Calculated properties

GaN in P63mc, No. 186, I1 stacking fault on (0001), p-type, carrier concentration 10×10²⁰ cm⁻³
functional: PBEsol on r2SCAN geometries
remark: not checked against measurements
fault energy per unit area: 20.7 mJ/m²

GaSb in F-43m, No. 216, coherent twin boundary with (111) as the twin plane, rotation-type twin, normal tensile strain ε⊥ = 3%, enthalpy at the fixed stress of that strain
functional: LDA on r2SCAN geometries
remark: not checked against measurements
fault energy per unit area: 18.7 mJ/m²

ZnO in P63mc, No. 186, (0001) ESF
functional: r2SCAN
remark: not checked against measurements
fault energy per unit area: 103 mJ/m²
unrelaxed fault energy: 104 mJ/m²

Rh in Fm-3m, No. 225, coherent twin boundary with (111) as the twin plane, 2% in-plane biaxial tension (strain)
functional: PBEsol on r2SCAN geometries
remark: not checked against measurements
fault energy per unit area: 85.3 mJ/m²

InAs in F-43m, No. 216, twin lamella with a thickness of 3d (d = interplanar spacing) on (111), two-interface total
functional: HSE06 on r2SCAN geometries
remark: not checked against measurements; the cell has little or no gap
fault energy per unit area: 26.1 mJ/m²

AlSb in F-43m, intrinsic stacking fault on (111), with 2×10²⁰ free electrons per cm³
functional: r2SCAN
remark: not checked against measurements
fault energy per unit area: 28.0 mJ/m²

Cu3Au in Pm-3m, superlattice intrinsic stacking fault on (111), with a shift of 1/3[-1-12], under 3% compressive strain along the plane's normal, counting the work against that constant stress
functional: PBEsol on r2SCAN geometries
remark: the same calculation in r2SCAN missed its lab check
fault energy per unit area: 86.1 mJ/m²

Pd in Fm-3m, No. 225, (111) lamella of four hexagonal-stacked layers, two-interface total
functional: LDA on r2SCAN geometries
remark: not checked against measurements
fault energy per unit area: 387 mJ/m²

ZnSe in F-43m, No. 216, coherent twin boundary with (111) as the twin plane, twin related by rotation about the plane normal, not by reflection
functional: r2SCAN
remark: not checked against measurements
fault energy per unit area: 9.2 mJ/m²
unrelaxed fault energy: 9.5 mJ/m²

Pt in Fm-3m, No. 225, coherent twin boundary with (111) as the twin plane, 2% in-plane biaxial tension (strain)
functional: PBEsol on r2SCAN geometries
remark: not checked against measurements
fault energy per unit area: 187 mJ/m²

CdS in P63mc, No. 186, inversion boundary (IDB* model) with (10-10) boundary plane, stretched by 3% perpendicular to the plane, with the work term for that constant stress included
functional: HSE06 on r2SCAN geometries
remark: not checked against measurements
fault energy per unit area: 71.1 mJ/m²

ZnS in F-43m, No. 216, shifted (110) antiphase boundary, translated along the interface relative to the ideal geometry
functional: LDA on r2SCAN geometries
remark: not checked against measurements
fault energy per unit area: 589 mJ/m²